Computed values

When a (001)-oriented rock-salt ZrN surface (film 11.4 angstroms in thickness) is calculated with optB86b-vdW, the work function is 2.6 eV. When ZrN (Fm-3m) is measured, the work function is 3.9 eV.
When a (11-20)-oriented wurtzite MgO surface (film 13.2 angstroms in thickness) is calculated with PBEsol, the calculated band gap is 3.1 eV. Experiment gives bulk MgO (phase not stated) a band gap of 7.8 eV (bulk value, approximate).
When C-site As (As_C) (5-fold site) in rhombohedral Al4C3 (+1.5% biaxial strain in the (0001) plane, 1/12 doping) is calculated with SevenNet-0 (machine-learned potential), the substitution energy is 0.8 eV.
We ran PBE on Al-site Zn (Zn_Al) (site 1 of 2) in GaAl2Sb3 [P3m1, no. 156] (Zn doping level: 5.56%) and found that its lattice constant a is 4.401 Å, its lattice constant c is 10.77 Å, its mean distance from the doped site to its 4 nearest neighbours is 2.654 Å and its change in volume per atom is -0.252 %.
When a (100)-oriented PdZnAl4 surface [I422, no. 97] (film 12.4 angstroms in thickness) is calculated with LDA (remark: doubtful: it includes the strain energy of another functional's geometry), the surface energy is 1.3 J/m².
When a (0001)-oriented corundum-type In2O3 surface (film 9.7 angstroms in thickness) is calculated with WC, the calculated smallest direct gap is 1.434 eV. In the lab, bulk In2O3 (bixbyite, Ia-3) shows a band gap of 2.93 eV.
When a sheet of SnZnSe2 [R3m] (1 layer) is calculated with r2SCAN+D3(BJ), the formation energy is -0.4 eV per atom.
When a (11-20)-oriented RuPt surface [P-6m2, no. 187] (film 5.5 angstroms in thickness) is calculated with PBEsol, the density of states within about 0.2 eV of the Fermi level is 1.679 states/eV per atom.
We ran PET-OMat-S (machine-learned potential) on NbWS2Se2 [Cm] (remark: doubtful: it includes the strain energy of another functional's geometry) and found that its formation energy is -0.8 eV per atom.
When a 2D sheet of BiTeI [P6_3mc, no. 186] (1-layer-thick film) is calculated with PBE0@PBE, the calculated smallest direct gap is 3.075 eV. As measured, bulk BiTeI (P-3m1) has a band gap of 0.38 eV.
We ran TPSS on a 2D sheet of 3R-MoSe2 (layer count 4) and found that its hole mass (harmonic mean over directions) is 0.871 m_e.
When Zr-site Sc (Sc_Zr) (next to 3 C and 3 N) in Zr4CN3 [R-3m, no. 166] (on 1 of 16 sublattice sites) is calculated with PBE, the substitution energy is -0.1 eV.